| crystal | symmetry | functional | mean atomic volume [Å³/atom] |
|---|---|---|---|
| Ti<sub>2</sub>CN<sub>4</sub> | P-3m1 | DFT-r2SCAN | 11 |
| NaAgS | P6<sub>3</sub>/mmc | vdW-DF3-opt2 | 20 |